DFT results

With r2SCAN+SOC, we obtain for triclinic C14H14CdN2O5 in P-1 a valence spin splitting of 0.00 meV, a valence spin splitting coefficient α of 0.00 eV Å, a conduction spin splitting of 0.00 meV and a conduction spin splitting coefficient α of 0.00 eV Å.